{"formula": "Sr2SnRuO6", "sg": "C2/m", "xc": "DFT-PBEsol", "net spin moment [Bohr magnetons per atom]": 0.2}